DFT results

cubic Ca<sub>3</sub>InO [Pm-3m] / r2SCAN meta-GGA / resistivity at 300 K: 37.3 μΩ cm
MoTa2W3 [Amm2] / DFT (PBEsol) / resistivity at 300 K: 4.0 μΩ cm
CaPdCuP2 [I-4m2] / DFT (PBEsol) / resistivity at 300 K: 15.0 μΩ cm
orthorhombic B<sub>4</sub>TiY [Pmmm], 1 + 1 superlattice / r2SCAN meta-GGA / resistivity at 300 K: 16.2 μΩ cm
cubic Au<sub>7</sub>Cu [Fm-3m] / r2SCAN meta-GGA / resistivity at 300 K: 4.4 μΩ cm
orthorhombic Ir<sub>2</sub>NbTi<sub>3</sub> [Cmmm] / r2SCAN meta-GGA / resistivity at 300 K: 17.8 μΩ cm
cubic Lu<sub>4</sub>NO<sub>3</sub> [Pm-3m], on the lattice of Sc4NO3 / r2SCAN meta-GGA / resistivity at 300 K: 12.4 μΩ cm
orthorhombic N<sub>4</sub>Nb<sub>2</sub>VZr [Pmm2], on the lattice of ZrTaNb2N4 / DFT (PBEsol) / resistivity at 300 K: 55.2 μΩ cm